First-principles data

Crystal & Space group & Case & Theory & Remark & Highest zone-center phonon [cm-1] \\
\hline
HfNi & P2$_{1}$/m & - & SevenNet-l3i5 (machine-learned potential) & doubtful; without LO-TO splitting & 193 \\
Hf$_{2}$O$_{8}$SiSn & Cmm2 & - & PBEsol & without LO-TO splitting & 806 \\
PdNiTe4 & P2/m & +2.25% shear strain between [001] and [010] & HSE06+D3(BJ) & without LO-TO splitting & 241 \\
ordered Cd$_{0.75}$Zn$_{0.25}$S & P$\bar{4}$3m & pressure: 1.5 GPa & PBEsol & without LO-TO splitting & 308 \\